Formula	System	Theory	Remark	Gibbs energy change at 25 °C on going from the structure at the foot of the ωB97M-V barrier to the one at its top [kJ/mol]
the aqueous cleavage of the Si-O bond of Si(OH)3-OC(O)CH3 (a cluster model of deposited SiO2) by HF2⁻	3 further explicit waters, etchant at 1 mol/L, associative path	B3LYP-D4/C-PCM	this method missed its lab check	35.1
aqueous cleavage of the Si-H bond of SiH-H on an edge of a ten-atom cage cut from silicon and capped with H, as on a (100) face (a cluster model of silicon) by HF with H3O⁺	extra explicit H2O: 3, etchant: 1 mol/L, preassociated, pathway: direct, no adduct	B3LYP-D4/C-PCM	this method missed its lab check	119.8
HF attack on a SiF3-OSi(OH)3 cluster representing SiO2 with Si–O bond rupture in aqueous medium	etchant at 1 mol/L, no additional explicit waters, associative path	B3LYP-D4/C-PCM	this method missed its lab check	111.4
the aqueous cleavage of the Zr-N bond of Zr(OH)3-NHZr(OH)3 (a cluster model of the oxidised surface of a nitride of Zr) by H3PO4	3 further explicit waters, etchant at 1 mol/L, a path on which the metal first binds the new group	B3LYP-D4/C-PCM	this method missed its lab check; the metal has fewer neighbors than in many solids, so may react far more easily than its film; the metal may hold too few waters; ωB97M-V's barriers on metals are below measured ones; forms with a further bridge, which can be much lower, were left out	48.8
the aqueous cleavage of the Ge-H bond of GeH(GeH3)2-H (a cluster model of germanium) by NH2O⁻	3 further explicit waters, etchant at 1 mol/L, associative path	B3LYP-D4/C-PCM	this method missed its lab check; ωB97M-V's barriers for Ge and SiGe are far above those from measured etch rates	122.6
aqueous oxidation of the Ge-Si bond of Ge(OH)-Si at a corner of a ten-atom cage cut from silicon and capped with H, as on a (111) face, with Si elsewhere (a cluster model of SiGe) by peracetic acid	3 extra explicit H2O, [etchant] = 1 M, multistep oxidation pathway	B3LYP-D4/C-PCM	this method missed its lab check; ωB97M-V's barriers for Ge and SiGe are far above those from measured etch rates	70.1
HF-mediated Si–N bond cleavage in the SiF3-NHSiH3 cluster model of SiN_x in water	with 4 extra explicit water molecules and 1 M etchant, via an associative route	B3LYP-D4/C-PCM	this method missed its lab check; ωB97M-V's Si-N barriers are far below those from measured etch rates	44.3
the aqueous oxidation of the Si-H bond of Si-H on the dimer of a nine-atom cage cut from Si(100) and capped with H (a cluster model of silicon) by H2O2 with HF	3 further explicit waters, etchant at 1 mol/L, its parts already together, one-step oxidation	B3LYP-D4/C-PCM	this method missed its lab check	130.1